a (111)-oriented half-Heusler NiSnTi surface (NSP calculation) was studied in r2SCAN+rVV10, where its surface energy γ equals 2.08 J/m².
Within r2SCAN, PPd8 (space group Cmmm) is found to have a cell volume per atom of 14.9 Å^3/atom.
Within r2SCAN, AlLiSe2 (space group Pna2_1) is found to have a density of 3.42 g cm⁻³, an energy relative to competing phases of -101 meV/atom and a cohesion energy of 3.82 eV atom⁻¹.
Within PBEsol, Ni3SnTbZn (space group R3m) is found to have a cell volume per atom of 14.7 Å^3/atom.
Within our DFT code (r2SCAN), GaSb (dopant: Zn, doping density: 10^20.12/cm³, growth: 695 °C at anion share 0.9) (remark: in holes, at the solubility limit) is found to have a log10 of the maximum achievable doping in cm⁻³ of 20.80.
Cu5Lu2S8Zn2 (space group Pm) was studied in PBEsol, where its cell volume per atom equals 18.0 Å^3/atom.
a (101)-oriented BaPbY surface (space group Pnma) was studied in PBE, where its surface energy γ equals 0.43 J/m².
Li2MgN4Ti2 (space group R-3m) was studied in r2SCAN, where its calculated band gap Eg equals 0.93 eV.
Within r2SCAN, P2Ti (space group I4/mcm) is found to have a net spin moment of 0.00 μB per atom.
Within r2SCAN, WNiP (space group Pnma) is found to have a net spin moment of 0.00 μB per atom.
Within PBE, YRu2B2 (space group Fddd) is found to have a density of 7.21 g cm⁻³, a cohesion energy of 6.58 eV atom⁻¹ and a density of states at the Fermi level of 0.30 per eV per atom.
ClCrInO4 (space group C2/m) was studied in G₀W₀@r2SCAN, where its calculated G₀W₀ quasiparticle band gap equals 4.42 eV.
Within RPBE, a (11-21)-oriented Cu2Ga surface (space group P-62m) (remark: relaxed again to a volume 8% larger than its try's) is found to have an adsorption energy of atomic hydrogen at the GGA-RPBE level of 0.16 eV, a RPBE-calculated adsorption energy E_ads for CH3 of 0.80 eV and a relative adsorption energy Ead(H) − Ead(CH3) at the RPBE level of -0.64 eV.
a (311)-oriented P2Th surface (space group Fm-3m) was studied in r2SCAN+rVV10, where its surface energy γ equals 0.20 J/m².
Within PBE, CaPtSr (space group F-43m) is found to have a density of 5.73 g cm⁻³, an energy relative to competing phases of 50 meV/atom, a cohesion energy of 3.71 eV atom⁻¹ and a density of states at the Fermi level of 0.21 per eV per atom.
Within our DFT code (r2SCAN), BP, doped with 10^18.5 cm⁻³ Be, grown at 1100 °C with anion share 1 is found to have a log₁₀ of the hole density in cm⁻³ of 18.27, a log10 of the compensating charge density in e/cm³ of 14.18 and a supersaturation (μ − μ_sat) of 0.0939 eV.
Within VASP (PBEsol with hybrid band edges), CdTe (dopant: P, doping density: 10^16.65/cm³, growth: 800 °C at anion share 0.2) is found to have a log₁₀ of the hole density in cm⁻³ of 16.57, an acceptor ionization energy of 0.0498 eV, a decimal logarithm of the solubility in atoms per cubic centimetre of 18.48 and a supersaturation (μ − μ_sat) of -0.665 eV.
Within r2SCAN, AgMgNi2Sc3 (space group P4/nmm) is found to have a density of 5.13 g cm⁻³, an energy relative to competing phases of 23 meV/atom, a cohesion energy of 4.04 eV atom⁻¹ and a density of states at the Fermi level of 0.64 per eV per atom.
Within r2SCAN, BaMo2S6Zr (space group P-6) is found to have an E_form of -1.49 eV atom⁻¹.
Within r2SCAN, HoNiBi2 (space group P4/nmm) is found to have an E_form of -0.48 eV atom⁻¹.
Within r2SCAN+rVV10, a (021)-oriented C6Sr2Th surface (space group P-1) is found to have a work function Φ of 2.67 eV.
Within r2SCAN+rVV10, a (111)-oriented HNTi surface (space group F-43m) (remark: may be polar) is found to have a surface energy γ of 0.79 J/m².
When GeS (orthorhombic, Pnma) is measured, the formation enthalpy is -69 kJ/mol. Within vdW-DF3-opt2, GeS (space group Pca2_1) is found to have an E_form of -0.31 eV atom⁻¹.
Al2Ba3H4Si2 (space group R-3m) was studied in r2SCAN+rVV10, where its density equals 3.80 g cm⁻³ and its cohesion energy equals 3.58 eV atom⁻¹.